Computed values

- bond scission of adsorbed CH2CHCHCH2 that gives CH2CHCHCH* and H* on molybdenum (110): harmonic transition-state theory on r2SCAN+rVV10//rev-vdW-DF2 (remark: the same calculation in rev-vdW-DF2 missed its lab check on barriers) log10 of the forward rate constant in s⁻¹ (200 °C) 6.9, log10 of the forward rate constant in s⁻¹ (300 °C) 8.0, log10 of the forward rate constant in s⁻¹ (400 °C) 8.8, log10 of the backward rate constant in s⁻¹ (300 °C, per site at unit coverages) 3.0, log10 of the reaction probability per collision from the gas (300 °C) 0.0
- am-InGaZnO4 with a surface OH concentration of 6.9 per nm², surface O atom (bonded to Ga, and to Si of the adsorbate; 0.4 Å above the adsorbate-free surface's top heavy atom) beside the adsorbed product of the step O-H* + Si2Cl6 → O-Si(SiCl3)Cl2* + HCl (SiCl3 = trichlorosilyl), surface concentration Γ = 0.86 nm⁻²: r2SCAN+rVV10 (remark: one small patch, and a learned potential made the glass; the surface is metastable, as it has a lower form; the product may have lower forms) bond length O-Ga 1.81 Å, bond length O-Si (to the adsorbate) 1.59 Å